HISS run on a regular Si-O bond near the interface of SiO2 on the polar faces of 4H-SiC, 0.1 Å into the amorphous SiO2 from interface 1, the Si face, (0001), of 4H-SiC against SiO2, total charge 0, reaction: Si-O + H2O → Si-OH + H-O (remark: one path at one site in one model; the bonds that change differ from those named; not checked against measurements) finished: forward activation energy = 5.47 eV, energy of the transition state relative to the final state = 0.25 eV, reaction energy (negative = exothermic) = 5.22 eV